Computed values

Calculations on a (010) film of Sc3Sb2Te (about 12 Å thick ({110} on the underlying cubic axes), with Nb for the outermost Sb) with HSE03 yield an E<sub>vac</sub> − E<sub>F</sub> of 3.6 eV.

Calculations on the (110) surface of B2 ScIr (space group Pm-3m) (11.3 Å film) with HISS (remark: doubtful) yield an E<sub>vac</sub> − E<sub>F</sub> of 4.3 eV.

Calculations on a film, in (010) orientation, of silver(II,III) oxide (about 9 Å thick, with C for the outermost O) with DFT (LDA) yield an E<sub>vac</sub> − E<sub>F</sub> of 4.7 eV.

With GAM, we obtain for a two-dimensional crystal of nickel phosphorus triselenide (space group C2/m) (2 layers) (remark: not the ground state) an E<sub>vac</sub> − E<sub>F</sub> of 4.9 eV.

With DFT-PBEsol, we obtain for the (010) face of Nb<sub>3</sub>WMo<sub>6</sub> (space group P2<sub>1</sub>/m) (8.9 Å film) an E<sub>vac</sub> − E<sub>F</sub> of 4.5 eV.

Calculations on the (10-10) face of CaCu<sub>2</sub>Ge (space group P6<sub>3</sub>/mmc) (7.1 Å film) with DFT-PBEsol (remark: doubtful: this method may have relaxed the cell to another structure than the given one) yield an E<sub>vac</sub> − E<sub>F</sub> of 3.5 eV.

Calculations on a film, in (10-10) orientation, of nickel germanide (about 10 Å thick, with Pd for the outermost Ni) with DFT (LDA) yield an E<sub>vac</sub> − E<sub>F</sub> of 4.8 eV.

With DFT (r2SCAN), we obtain for the (10-11) face of HfNiSi (space group R-3m) (3.5 Å film) an E<sub>vac</sub> − E<sub>F</sub> of 3.7 eV.

Calculations on the (11-20) face of CaPtZn<sub>2</sub> (space group R3m) (8.7 Å film) with DFT-PBEsol yield an E<sub>vac</sub> − E<sub>F</sub> of 3.7 eV.

With r2SCAN+SOC, we obtain for the (10-10) surface of Sr6RhGa2 (space group P-62m) (22.9 Å film) an E<sub>vac</sub> − E<sub>F</sub> of 2.4 eV.

With DFT-PBEsol, we obtain for the (100) surface of TiWO3 (space group C2/m) (10.4 Å film) an E<sub>vac</sub> − E<sub>F</sub> of 4.2 eV.

With HISS, we obtain for the (101) face of ZrRh<sub>5</sub>Al<sub>4</sub> (space group P4/mmm) (8.7 Å film) an E<sub>vac</sub> − E<sub>F</sub> of 3.6 eV.

Calculations on a film, in (001) orientation, of LaRhAl<sub>2</sub> (about 11 Å thick (on the ordered crystal's own axes), with Ga for the outermost Al) with DFT-PBEsol yield an E<sub>vac</sub> − E<sub>F</sub> of 4.0 eV.

Calculations on a (101) film of CaCoSb2 (about 8 Å thick (on the ordered crystal's own axes), with P for the outermost Sb) with TASK yield an E<sub>vac</sub> − E<sub>F</sub> of 3.9 eV.

Calculations on the (100) face of Ru<sub>2</sub>CuO<sub>6</sub> (space group P4<sub>2</sub>/mnm) (6.7 Å film) with DFT (r2SCAN) yield an E<sub>vac</sub> − E<sub>F</sub> of 6.3 eV.

Calculations on the (110) surface of CuSnSb2 (space group I-42d) (10.9 Å film) with DFT-PBEsol yield an E<sub>vac</sub> − E<sub>F</sub> of 4.6 eV.

Calculations on the (001) face of NbNi<sub>2</sub> (space group I4/mmm) (7.8 Å film) with MS1 yield an E<sub>vac</sub> − E<sub>F</sub> of 5.0 eV.

Calculations on the (010) face of Sn<sub>5</sub>Se<sub>6</sub> (space group C2/m) (18.4 Å film) with DFT (LDA) yield an E<sub>vac</sub> − E<sub>F</sub> of 4.8 eV.

With r2SCAN+SOC, we obtain for the (110) surface of Ti2TaMo3 (space group P4mm) (8.9 Å film) an E<sub>vac</sub> − E<sub>F</sub> of 4.6 eV.

Calculations on the (110) face of Ta<sub>3</sub>WMo<sub>2</sub> (space group P4/mmm) (4.5 Å film) with r2SCAN+rVV10 yield an E<sub>vac</sub> − E<sub>F</sub> of 4.7 eV.

Calculations on the (11-20) face of ZrTa<sub>2</sub>NbN<sub>4</sub> (space group P-6m2) (4.5 Å film) with DFT-PBEsol yield an E<sub>vac</sub> − E<sub>F</sub> of 4.0 eV.

With DFT-PBEsol, we obtain for a film, in (010) orientation, of SrAu<sub>2</sub>AgGe (about 9 Å thick ({100} on the underlying tetragonal axes), with Si for the outermost Ge) an E<sub>vac</sub> − E<sub>F</sub> of 3.7 eV.

With DFT-PBEsol, we obtain for the (101) surface of Hf2Ti4In2C (space group I4/mmm) (19.6 Å film) an E<sub>vac</sub> − E<sub>F</sub> of 4.3 eV.

Calculations on the (101) face of RhPd<sub>5</sub> (space group P4/mmm) (5.3 Å film) with r2SCAN+SOC yield an E<sub>vac</sub> − E<sub>F</sub> of 5.0 eV.

Calculations on a (100) slab of tetragonal SrHfIr2Al (space group I-4m2, #119) (d_slab = 17.0 Å) with hybrid DFT (HSE06) yield an E<sub>vac</sub> − E<sub>F</sub> of 3.5 eV.

Calculations on a film, in (110) orientation, of ScRu<sub>2</sub>Bi (about 9 Å thick, with Cu for the outermost Ru) with DFT (r2SCAN) yield an E<sub>vac</sub> − E<sub>F</sub> of 4.1 eV.

Calculations on the (11-20) face of Mo<sub>3</sub>MnAl<sub>2</sub>C<sub>2</sub> (space group P3m1) (4.4 Å film) with DFT-PBEsol yield an E<sub>vac</sub> − E<sub>F</sub> of 4.1 eV.

With r2SCAN+D3(BJ), we obtain for a sheet of KOsOCl4 (space group C2/m) (2 layers) an E<sub>vac</sub> − E<sub>F</sub> of 7.0 eV.

With DFT-PBEsol, we obtain for the (100) surface of FePd2Ni6 (space group C2/m) (10.2 Å film) an E<sub>vac</sub> − E<sub>F</sub> of 4.7 eV.

With N12, we obtain for a film, in (110) orientation, of Pt<sub>2</sub>Ag<sub>3</sub> (about 9 Å thick ({210} on the underlying cubic axes)) an E<sub>vac</sub> − E<sub>F</sub> of 4.4 eV.

Calculations on the (001) surface of V11Mo (space group Immm) (6.3 Å film) with DFT-PBEsol yield an E<sub>vac</sub> − E<sub>F</sub> of 4.9 eV.

With DFT (r2SCAN), we obtain for a film, in (101) orientation, of La<sub>3</sub>Ti<sub>2</sub>N<sub>6</sub> (about 8 Å thick (on the ordered crystal's own axes)) an E<sub>vac</sub> − E<sub>F</sub> of 4.1 eV.